Formula & Space group & System & Method & Electronic DOS in a window of about ±0.4 eV centered on the Fermi energy [states/eV per atom] \\
\hline
BiInPt₅ & P4/mmm & neutral Pt vacancy (12-fold site), cell size N_atoms = 28 & MVS & 0.354 \\
Al₄Ga₂N₃As₃ & P3m1 & - & SCAN & 0.068 \\
Mo₂TaTi & P4/mmm & vanadium-on-Ta substitution, 1 of 8 replaced & GGA-PBEsol & 1.161 \\
D022 NbAl3 & I4/mmm & Re substituting for Nb, 1 in 9 & r²SCAN+rVV10 & 0.212 \\